Computed values

## V2Mo6Cr (P-3m1)
DFT (r2SCAN) results
unscreened Drude plasma energy: 6.49 eV
minimum unscreened plasma energy over polarizations: 6.27 eV
lowest plasmon frequency: 11.10 eV
negative of the ratio of the real to the imaginary part of the permittivity at 633 nm: 0.02
solar energy absorption of an opaque layer: 34 %
T_vis of a 10 nm film: 14 %

## Ni3RuAl4 (P4/mmm)
DFT (r2SCAN) results
unscreened Drude plasma energy: 5.41 eV
minimum unscreened plasma energy over polarizations: 3.72 eV
lowest plasmon frequency: 20.19 eV
solar energy absorption of an opaque layer: 41 %
T_vis of a 10 nm film: 31 %
spectral extent of optical hyperbolicity: 0.00 eV

## Pd5AuBi4 (I4)
DFT (r2SCAN) results
unscreened Drude plasma energy: 4.47 eV
negative of the ratio of the real to the imaginary part of the permittivity at 633 nm: 0.59
solar energy absorption of an opaque layer: 29 %
T_vis of a 10 nm film: 18 %
spectral extent of optical hyperbolicity: 0.00 eV
mean interband ε″ (800–2500 nm): 60

## La2ScAu3Ga4 (P-4m2)
DFT (r2SCAN) results
unscreened Drude plasma energy: 3.69 eV
minimum unscreened plasma energy over polarizations: 2.46 eV
lowest plasmon frequency: 12.96 eV
negative of the ratio of the real to the imaginary part of the permittivity at 633 nm: 0.11
solar energy absorption of an opaque layer: 41 %
T_vis of a 10 nm film: 27 %

## VPt5P (P4/mmm)
DFT (r2SCAN) results
unscreened Drude plasma energy: 3.41 eV
minimum unscreened plasma energy over polarizations: 3.09 eV
lowest plasmon frequency: 22.45 eV
solar energy absorption of an opaque layer: 43 %
T_vis of a 10 nm film: 14 %
spectral extent of optical hyperbolicity: 0.00 eV

## SrZn3 (Pnma)
DFT (r2SCAN) results
unscreened Drude plasma energy: 3.66 eV
minimum unscreened plasma energy over polarizations: 3.35 eV
lowest plasmon frequency: 10.68 eV
negative of the ratio of the real to the imaginary part of the permittivity at 633 nm: 0.87
solar energy absorption of an opaque layer: 30 %
T_vis of a 10 nm film: 31 %

## Fe5CoRh2 (I4/mmm)
DFT (r2SCAN) results
unscreened Drude plasma energy: 4.62 eV
minimum unscreened plasma energy over polarizations: 4.55 eV
solar energy absorption of an opaque layer: 39 %
T_vis of a 10 nm film: 17 %
spectral extent of optical hyperbolicity: 0.00 eV
mean interband ε″ (800–2500 nm): 39

## Hf2ZrZn3 (P4/mmm)
DFT (r2SCAN) results
unscreened Drude plasma energy: 2.19 eV
minimum unscreened plasma energy over polarizations: 2.05 eV
lowest plasmon frequency: 15.85 eV
solar energy absorption of an opaque layer: 44 %
T_vis of a 10 nm film: 17 %
spectral extent of optical hyperbolicity: 0.00 eV